DFT results

[HSE06 ΔSCF on r2SCAN geometries] C [Fd-3m], Rh on C's site, charge -1, atom: Rh with 10 C at 1.82 to 2.56 Å, part of the defect (remark: such values missed their lab check, which had only other elements; the ground state's spin is unsure; one k-point can split like atoms by about 0.3 eV): Rh 3d binding energy minus that of rhodium substituting for carbon in charge state +1 = -3.89 eV